DFT results

* NaBa4Sb3O12 in Im-3m, No. 229, (100) face, outermost layer a half layer of Ba4O2, subsurface O: DFT-r2SCAN energy of filled surface states above the top of the valence band 0.39 eV, average surface stress (f_xx + f_yy)/2 (positive in tension) 1.1 N/m
* Li2SnSe3 in Cc, No. 9, substitutional Al impurity at the Sn site: r²SCAN+rVV10 with HSE06 band edges transition level ε(0/-1) measured from the VBM 0.81 eV, transition level ε(0/-1) measured down from the CBM 1.39 eV